Computed values

Q: What does r²SCAN give for PbOsF₆ in R3̄, rhombohedral (remark: doubtful: the run may have ended in a false, metastable or unconverged electronic or spin state)?
A: The N(E) within ~0.2 eV of E_F is 0.629 states/eV per atom and the near-E_F spin polarization is -100 %.